lutetium monogermanide (space group Cmcm) / PBEsol / transverse speed of sound in a polycrystal: 2.424 km/s / elastic Debye temperature: 292.7 K
In5GaAlN7 (space group R3m) / PET-MAD-S 1.6 (machine-learned potential) (remark: without LO-TO splitting) / highest zone-center phonon: 616 cm⁻¹
Co₅Te₈ (space group C2/m) / r2SCAN (remark: doubtful: it includes the strain energy of another functional's geometry) / formation energy: -0.1 eV per atom
Pd2Co3Ni2 (space group R3m), -1% biaxial strain in the (11-20) plane / r2SCAN / density of states within about 0.2 eV of the Fermi level: 1.035 states/eV per atom / spin polarisation near the Fermi level: -73.32 % / largest spin moment on one atom: 2.048 μB
Cu₅AgP (space group P4/mmm), +6.75% shear strain between [110] and [001] / LDA / calculated band gap: 0.0 eV
HfVSi4C6 (space group Cm) / HSE06 / magnetic moment: 0.1 μB per atom
pyrite lithium superoxide / WC / density of states within about 0.4 eV of the Fermi level: 1.214 states/eV per atom
LaVS₄ (space group I4₁/a) / revPBE0 / calculated band gap: 2.4 eV